First-principles data

| Compound | System | Method | Remark | C 1s BE shift referenced to the carbon-on-silicon defect with charge 0 [eV] | Initial-state contribution to the C 1s core-level shift relative to substitutional C on the Si site in charge state 0 [eV] | Final-state screening term in ΔE_B(C 1s) relative to C_Si(q = 0) [eV] |
|---|---|---|---|---|---|---|
| alpha-quartz SiO2 | complex formed by substitutional C on the Si site and a Na interstitial defect, charge +1, atom: C with 4 O at 1.36 to 1.43 Å, part of the defect | r2SCAN ΔSCF | such values missed their lab check | 1.02 | 1.05 | -0.03 |